{"formula": "SiC", "sg": "F-43m", "case": "Frank partial of vacancy type, Burgers vector 1/3⟨111⟩, line along ⟨110⟩, fault plane (111), lowest core structure found, dipole array with cores 13 Å apart", "xc": "HSE06 on r²SCAN geometries", "remark": "this method missed its lab check; the cell has little or no gap, so it may not be converged", "E_HOMO − E_VBM(bulk) over both dislocation cores, with bulk Eg = 2.23 eV [eV]": 1.95, "lowest unoccupied level relative to the bulk VBM (over both cores, bulk band gap 2.23 eV) [eV]": 2.28}
{"formula": "amorphous In-Ga-Zn oxide (In:Ga:Zn = 1:1:4)", "case": "O atom (bonded to 2 In, 1 Ga and 1 Zn at 1.91 to 2.20 Å), defect-free, quenched sample 3", "xc": "HSE06 on r²SCAN geometries", "remark": "such values missed their lab check; a learned potential made the glass", "nuclear quadrupole coupling constant C_Q of ¹⁷O [MHz]": 1.69}